Calculated properties

According to DFT (r2SCAN), ordered Mg<sub>1.5</sub>Zn<sub>1.5</sub>In<sub>4</sub> [Immm] has an imaginary part of the dielectric constant due to interband transitions at 0.5 eV of 155, an imaginary part of the dielectric constant due to interband transitions at 0.75 eV of 105, an imaginary part of the dielectric constant due to interband transitions at 1 eV of 68, an imaginary part of the dielectric constant due to interband transitions at 1.25 eV of 42, an imaginary part of the dielectric constant due to interband transitions at 1.5 eV of 29 and an imaginary part of the dielectric constant due to interband transitions at 2 eV of 20.

According to DFT (r2SCAN), Al<sub>3</sub>Ga<sub>8</sub>In<sub>3</sub> [Immm] has a product of resistivity and electron mean free path along the least favourable axis of 13.7 ×10⁻¹⁶ Ω m².

According to r²SCAN+U shifted to the HSE06 gap, MgV3O8 [C2/c] has an energy at which direct absorption first reaches 1 per micrometre of 2.98 eV, a theoretical optical absorption onset relative to E<sub>g</sub> of 0.04 eV, an energy at which direct absorption first reaches 10 per micrometre of 3.39 eV, a direct absorption coefficient at 589 nm of 0.00 per μm and an ideal solar cell efficiency η (thickness L = 0.5 μm, direct absorption) of 4.6 %.

At the DFT (r2SCAN) level, CoLa<sub>4</sub> [I4<sub>1</sub>/amd] shows an orbital-resolved DOS at E<sub>F</sub> for La 5d (eV⁻¹ per La atom) of 1.14, an orbital-resolved DOS at E<sub>F</sub> for La 4f (eV⁻¹ per La atom) of 0.11 and an orbital-resolved DOS at E<sub>F</sub> for Co 3d (eV⁻¹ per Co atom) of 0.32.

At the DFT (r2SCAN) level, Pd<sub>8</sub>SeZn<sub>2</sub> [P4/mmm] (remark: metallic, and in good metals electrons carry most of the heat) shows a Pugh ratio (K/G) of 3.63, a longitudinal sound velocity of 4.53 km s⁻¹, a transverse wave speed c<sub>T</sub> of 2.03 km s⁻¹, an average sound velocity of 2.29 km s⁻¹, a characteristic Debye temperature Θ of 275 K and a minimum phonon thermal conductivity of 0.78 W/m·K.

At the DFT (r2SCAN) level, Ag2BeGeO4 [I-4] shows a volume of 11.8 Å^3/atom.

According to r²SCAN+U+rVV10, TlPbCo2Br8 [R-3] has a volume of 30.8 Å^3/atom.

At the DFT (r2SCAN) level, Nb3Sb2S6 [P63/mcm] shows an electronic density of states at the Fermi level N(E<sub>F</sub>) of 0.38 per eV per atom.